Computed values

When oxygen vacancy in 10:1:1 amorphous In-Ga-Zn oxide (In:Ga:Zn cation ratio) (realization no. 3 of the 177-atom cell) is calculated with HSE06 (relaxed in HSE06) + transition-state theory with r2SCAN prefactors (remark: a learned potential made the glass; not checked against measurements; corrected for the glass's own relaxation), the log₁₀ D_q (cm² s⁻¹), q = +2, at 100 °C is -19.6, the log₁₀ D_q (cm² s⁻¹), q = +2, at 200 °C is -15.6, the log₁₀ D_q (cm² s⁻¹), q = +2, at 300 °C is -13.1 and the log₁₀ D_q (cm² s⁻¹), q = +2, at 400 °C is -11.3.
We ran HSE06 (relaxed in HSE06) + transition-state theory with r2SCAN prefactors on low-density a-InGaZnO4 containing one V_O, ρ = 4.75 g cm⁻³ (realization no. 2 of the 168-atom cell) (remark: a learned potential made the glass; not checked against measurements; the highest saddle's energy is only estimated) and found that its trap-limited defect diffusivity at 100 °C as log10(D in cm²/s), E_F at the CBM, trapping in charge state 0 is -30.8, its trap-limited defect diffusivity at 200 °C as log10(D in cm²/s), E_F at the CBM, trapping in charge state 0 is -24.2, its trap-limited defect diffusivity at 300 °C as log10(D in cm²/s), E_F at the CBM, trapping in charge state 0 is -19.9 and its trap-limited defect diffusivity at 400 °C as log10(D in cm²/s), E_F at the CBM, trapping in charge state 0 is -16.9.
When an O vacancy in amorphous In-Ga-Zn oxide (In:Ga:Zn = 2:1:2) (161-atom sample no. 6) is calculated with r2SCAN + transition-state theory (remark: a learned potential made the glass; not checked against measurements; corrected for the glass's own relaxation), the log₁₀ D_q (cm² s⁻¹), q = +2, at 100 °C is -24.0, the log₁₀ D_q (cm² s⁻¹), q = +2, at 200 °C is -19.4, the log₁₀ D_q (cm² s⁻¹), q = +2, at 300 °C is -16.3 and the log₁₀ D_q (cm² s⁻¹), q = +2, at 400 °C is -14.2.
We ran r2SCAN + transition-state theory on interstitial H in amorphous In-Ga-Zn-O with an In:Ga:Zn atomic ratio of 2:3:1 (realization no. 6 of the 174-atom cell) (remark: a learned potential made the glass; the activation energy is too high, to judge by measurements) and found that its log₁₀ D_q (cm² s⁻¹), q = +1, at 100 °C is -20.4, its log₁₀ D_q (cm² s⁻¹), q = +1, at 200 °C is -16.5, its log₁₀ D_q (cm² s⁻¹), q = +1, at 300 °C is -14.0 and its log₁₀ D_q (cm² s⁻¹), q = +1, at 400 °C is -12.3.